Calculated properties

crystal  system  theory  remark  result
MoBr4* + SiI3* → MoBr3* + SiBrI3* over the Mo/Si-terminated (110) surface of the tetragonal polymorph of MoSi2  -  harmonic transition-state theory on optB88-vdW//rev-vdW-DF2  the same calculation in rev-vdW-DF2 missed its lab check on barriers  log10 of the forward rate constant in s⁻¹ (200 °C, per site at unit coverages) 1.9; log10 of the forward rate constant in s⁻¹ (300 °C, per site at unit coverages) 3.8; log10 of the forward rate constant in s⁻¹ (400 °C, per site at unit coverages) 5.2; log10 of the backward rate constant in s⁻¹ (300 °C, per site at unit coverages) 11.8
the aqueous cleavage of the Si-O bond of Si(CH3)(OH)2-OSiH3 (a cluster model of a low-k organosilicate) by acid hydrolysis with H3O⁺  no further explicit waters, etchant at 1 mol/L, associative path  B3LYP-D4/C-PCM  this method missed its lab check; with so few waters the barrier may be far off  Gibbs energy rise at 25 °C (between the two points that set ωB97M-V's barrier) 76.7 kJ/mol
gallium zinc oxide (amorphous, 1 Ga per 1 Zn)  O atom (bonded to 1 Ga and 2 Zn; 2.89 Å from the defect) at an O vacancy (charge 0; the missing O was bonded to 2 Ga and 1 Zn; nearest metals Ga at 1.5 Å, Ga at 1.6 Å, Zn at 2.3 Å, Zn at 3.3 Å and Ga at 3.6 Å)  LAK on r2SCAN geometries  such values missed their lab check; a learned potential made the glass  quadrupole coupling C_Q of ¹⁷O 5.44 MHz
tetragonal (P42/nmc) Hf0.5Zr0.5O2 with La on 6.25% of the cation sites, compensating vacancies on 1.56% of the O sites and uncompensated vacancies on 3.12% of the O sites  stress-free, one quasi-random Hf15Zr15La2O61 cell  DFT (r2SCAN)  the same calculation in r2SCAN+rVV10 missed its lab check; the tetragonal cell is distorted, and is tetragonal only on average  energy relative to the polar Pca21 phase 14.5 meV per formula unit
bare (001) surface of C54-TiSi2  Si atom (in C3H9Si; bonded to 3 C, and to Si and Ti of the surface) of reacted SiMe3(OMe) (split into C3H9Si (on Si and Ti) and CH3O (on Ti)), at a coverage of 0.64/nm²  PBEsol ΔSCF on r2SCAN+rVV10 geometries  its lab check passed, but had no case like this; the thin slab distorts; the surface is metastable, as it has a lower form; other products may be lower  core-level Si 2p3/2 binding energy (from the Fermi level, calibrated to one measured line) 100.15 eV; core-level Si 2p3/2 binding-energy shift (relative to the substrate's own line) 0.99 eV
the reaction (CH3)2NNH2* → CH3N(CH2)NH2* + H* on Ni(111)  -  r2SCAN+rVV10//rev-vdW-DF2  the same calculation in rev-vdW-DF2 missed its lab check  activation barrier from the adsorbed reactant 0.90 eV; energy of the transition state relative to the gas-phase reactant -0.74 eV
zincblende GaAs  arsenic–beryllium defect pair (As(Ga)–Be(Ga)), charge 0, spin 1/2, about Cs symmetry, nucleus: As with 4 As at 2.52 to 2.58 Å, part of the defect, 2.58 Å from the atom with the most spin  hybrid DFT (HSE06)  the isotropic part lacks core polarization; in a test radical the isotropic part was over 25% off the all-electron value  isotropic ⁷⁵As hyperfine coupling a 2821 MHz; axial ⁷⁵As hyperfine coupling b (A∥ = a + 2b) 3.75 MHz
gaseous Mo(OMe)  name: methoxomolybdenum  G0W0@ωB97X-D3(BJ)//ωB97X-D3(BJ)  not checked against measurements  binding energy of occupied level 7 (counted from the highest, with levels of like energy grouped) 10.8 eV; binding energy of occupied level 8 (counted from the highest, with levels of like energy grouped) 14.4 eV; binding energy of occupied level 9 (counted from the highest, with levels of like energy grouped) 15.0 eV; binding energy of occupied level 10 (counted from the highest, with levels of like energy grouped) 15.1 eV; binding energy of occupied level 11 (counted from the highest, with levels of like energy grouped) 21.5 eV; binding energy of occupied level 12 (counted from the highest, with levels of like energy grouped) 29.5 eV